Computed values

[r2SCAN+rVV10] lone scandium adatom on suspended monolayer 1H-MoTe2 with a molybdenum monovacancy, at the transition state for crossing the sheet: d⊥ from the sheet mid-plane = 2.35 Å, Bader charge of Sc = 1.56 e, Hirshfeld moment on Sc = 0.01 μ_B, spin moment of the whole cell (N↑ − N↓) = 1 μ_B, shortest scandium–tellurium distance = 2.64 Å, ΔE_def(sheet) = 1.43 eV
[r2SCAN+rVV10] one Re atom on free-standing monolayer 1T-PtSe2 with two Se vacancies, one in each face and as close as they can be, at the transition state for passing through: d⊥ from the sheet mid-plane = 1.23 Å, Bader charge of Re = 0.83 e, Hirshfeld moment on Re = 2.62 μ_B, spin moment of the whole cell (N↑ − N↓) = 3 μ_B, shortest rhenium–platinum distance = 2.45 Å, shortest rhenium–selenium distance = 2.63 Å
[r2SCAN+rVV10] one Cl atom on free-standing graphene with a single C vacancy whose 3 rim atoms are replaced by N, translocation transition state (remark: bonds of the sheet break open): absolute height relative to the sheet midplane = 0.76 Å, Bader charge on Cl = 0.34 e, local moment of Cl in the PAW sphere = 0.00 μ_B, shortest distance between the guest Cl and the C atoms of the sheet = 1.67 Å, shortest distance between the guest Cl and the N atoms of the sheet = 1.67 Å, largest sheet-atom displacement = 1.37 Å
[r2SCAN+rVV10] single C atom on a pristine freestanding 1H-MoS2 monolayer, at its landing site: absolute height relative to the sheet midplane = 1.51 Å, Bader charge on C = -0.57 e, local moment of C in the PAW sphere = 0.01 μ_B, shortest distance between the guest C and the S atoms of the sheet = 1.79 Å, shortest distance between the guest C and the Mo atoms of the sheet = 2.07 Å, largest sheet-atom displacement = 0.60 Å